Relaxed structures from a DFT study of SiH3SiHSiH3 adsorbed on Ni/Si-terminated NiSi(111) precovered with 6.9 Cl per nm²

They can include metastable forms and reference structures, such as a clean host or a free molecule. Learned potentials proposed many of the starting structures, and made any amorphous part.

A slab (Cl8H7Ni42Si51), relaxed in rev-vdW-DF2 with the first 51 atoms held:
108
Lattice="12.2077 0 0 -3.6401 9.4845 0 0 0 25" pbc="T T F"
Si 10.925 0.632 6
Si 5.643 3.794 6
Si 0.36 6.955 6
Ni 10.224 2.833 6.214
Ni 4.942 5.995 6.214
Ni -0.341 9.156 6.214
Si 5.426 0.475 6.349
Si 0.144 3.637 6.349
Si 7.069 6.798 6.349
Si 1.746 1.488 6.425
Si 8.671 4.65 6.425
Si 3.389 7.811 6.425
Ni 3.874 2.291 6.56
Ni -1.409 5.453 6.56
Ni 5.516 8.614 6.56
Si 8.455 1.331 6.774
Si 3.172 4.492 6.774
Si -2.11 7.654 6.774
Ni 6.365 2.25 7.511
Ni 1.083 5.412 7.511
Ni 8.008 8.573 7.511
Ni -0.119 1.743 7.78
Ni 6.806 4.905 7.78
Ni 1.523 8.066 7.78
Si 9.998 2.662 8.517
Si 4.716 5.824 8.517
Si -0.567 8.985 8.517
Ni 2.372 1.702 8.731
Ni 9.297 4.863 8.731
Ni 4.015 8.025 8.731
Si 6.102 0.357 8.942
Si 4.499 2.505 8.866
Si 0.82 3.518 8.942
Si -0.783 5.667 8.866
Si 7.745 6.68 8.942
Si 6.142 8.828 8.866
Ni 8.229 1.16 9.077
Ni 2.947 4.321 9.077
Ni -2.336 7.483 9.077
Si 0.603 0.2 9.291
Si 7.528 3.361 9.291
Si 2.246 6.522 9.291
Ni 10.721 1.119 10.028
Ni 5.438 4.28 10.028
Ni 0.156 7.441 10.028
Ni 4.236 0.612 10.296
Ni -1.046 3.773 10.296
Ni 5.879 6.934 10.296
Si 2.147 1.531 11.033
Si 9.072 4.692 11.033
Si 3.789 7.854 11.033
Ni 1.438 3.759 11.207
Ni 8.372 6.933 11.211
Ni 6.697 0.586 11.28
Si 8.839 1.387 11.405
Si 5.146 2.402 11.388
Si 3.566 4.545 11.396
Si -0.113 5.562 11.428
Si -1.705 7.721 11.405
Si 6.792 8.727 11.397
Ni 0.385 0.057 11.573
Ni 7.31 3.218 11.595
Ni 2.04 6.364 11.579
Si 6.631 5.414 11.744
Si -0.31 2.256 11.76
Si 1.28 8.551 11.836
Ni 9.707 3.112 12.731
Ni 4.444 6.256 12.717
Ni 3.277 2.639 12.823
Ni -1.977 5.787 12.825
Ni -0.885 9.44 12.769
Ni 4.929 8.94 12.854
Ni 5.736 2.448 13.549
Si 6.547 0.284 13.633
Si 1.305 3.559 13.564
Ni 0.491 5.726 13.62
Si 8.248 6.679 13.554
Ni 7.379 8.83 13.556
Ni -0.489 1.908 13.898
Ni 6.511 5.002 13.88
Si 0.867 0.023 13.992
Si 7.814 3.034 14.009
Si 2.596 6.509 13.98
Si 9.536 1.113 14.148
Si 4.318 4.262 14.063
Ni 1.063 8.264 14.062
Si -1.076 4.157 14.244
Si 5.875 7.262 14.23
Si -1.115 7.43 14.164
Si 4.115 1.043 14.302
H 0.811 8.169 15.681
Cl 0.565 1.119 15.876
Cl 7.545 4.159 15.879
Cl 3.986 4.383 16.137
Si 2.21 7.492 16.109
Cl 9.356 1.124 16.246
Cl -1.723 7.464 16.206
Cl 3.753 1.202 16.346
Cl -1.357 4.184 16.297
Cl 5.725 7.272 16.305
H 6.654 1.07 16.986
H 1.268 4.537 17.225
Si 2.926 9.2 17.589
Si 1.485 5.918 17.722
H 4.178 8.82 18.299
H 0.269 6.439 18.412
H 1.797 9.167 18.572
H 2.625 5.922 18.693

A slab (Cl8H7Ni42Si51), relaxed in rev-vdW-DF2 with the first 51 atoms held:
108
Lattice="12.2077 0 0 -3.6401 9.4845 0 0 0 25" pbc="T T F"
Si 10.925 0.632 6
Si 5.643 3.794 6
Si 0.36 6.955 6
Ni 10.224 2.833 6.214
Ni 4.942 5.995 6.214
Ni -0.341 9.156 6.214
Si 5.426 0.475 6.349
Si 0.144 3.637 6.349
Si 7.069 6.798 6.349
Si 1.746 1.488 6.425
Si 8.671 4.65 6.425
Si 3.389 7.811 6.425
Ni 3.874 2.291 6.56
Ni -1.409 5.453 6.56
Ni 5.516 8.614 6.56
Si 8.455 1.331 6.774
Si 3.172 4.492 6.774
Si -2.11 7.654 6.774
Ni 6.365 2.25 7.511
Ni 1.083 5.412 7.511
Ni 8.008 8.573 7.511
Ni -0.119 1.743 7.78
Ni 6.806 4.905 7.78
Ni 1.523 8.066 7.78
Si 9.998 2.662 8.517
Si 4.716 5.824 8.517
Si -0.567 8.985 8.517
Ni 2.372 1.702 8.731
Ni 9.297 4.863 8.731
Ni 4.015 8.025 8.731
Si 6.102 0.357 8.942
Si 4.499 2.505 8.866
Si 0.82 3.518 8.942
Si -0.783 5.667 8.866
Si 7.745 6.68 8.942
Si 6.142 8.828 8.866
Ni 8.229 1.16 9.077
Ni 2.947 4.321 9.077
Ni -2.336 7.483 9.077
Si 0.603 0.2 9.291
Si 7.528 3.361 9.291
Si 2.246 6.522 9.291
Ni 10.721 1.119 10.028
Ni 5.438 4.28 10.028
Ni 0.156 7.441 10.028
Ni 4.236 0.612 10.296
Ni -1.046 3.773 10.296
Ni 5.879 6.934 10.296
Si 2.147 1.531 11.033
Si 9.072 4.692 11.033
Si 3.789 7.854 11.033
Ni 1.441 3.753 11.204
Ni 8.338 6.914 11.236
Ni 6.702 0.581 11.297
Si 8.847 1.362 11.401
Si 5.15 2.404 11.36
Si 3.564 4.55 11.394
Si -0.124 5.555 11.439
Si -1.731 7.698 11.384
Si 6.807 8.724 11.393
Ni 0.392 0.06 11.604
Ni 7.323 3.206 11.612
Ni 2.028 6.36 11.573
Si 6.622 5.394 11.746
Si -0.31 2.255 11.76
Si 1.294 8.546 11.826
Ni 9.733 3.09 12.695
Ni 4.469 6.246 12.708
Ni -0.827 9.483 12.652
Ni 3.298 2.636 12.815
Ni -2.048 5.74 12.833
Ni 4.954 8.9 12.844
Ni 5.75 2.407 13.503
Ni 7.395 8.799 13.548
Si 1.33 3.556 13.57
Ni 0.48 5.708 13.629
Si 6.571 0.241 13.65
Ni -0.431 1.849 13.892
Ni 6.639 4.939 13.891
Si -1.093 7.489 13.865
Si 7.849 2.831 13.999
Si 4.392 4.26 14.016
Si 2.602 6.473 13.967
Si -2.713 9.344 14.002
Ni 1.048 8.247 14.073
Si 9.578 1.064 14.178
Si -1.054 4.099 14.224
Si 8.49 6.816 14.175
Si 5.941 7.192 14.21
Si 4.136 1.034 14.282
H 0.729 8.069 15.691
Cl 0.651 0.996 15.842
Cl 7.532 3.937 15.858
Cl 4.048 4.345 16.086
Si 2.174 7.456 16.104
Cl 9.491 1.061 16.286
Cl 3.785 1.176 16.333
Cl -1.307 4.196 16.28
Cl 8.88 6.875 16.284
Cl 5.524 7.256 16.25
H 6.72 1.015 16.916
H 1.358 4.464 17.228
Si 2.908 9.173 17.564
Si 1.462 5.865 17.706
H 0.174 6.328 18.304
H 4.128 8.757 18.309
H 1.765 9.226 18.529
H 2.537 5.956 18.744
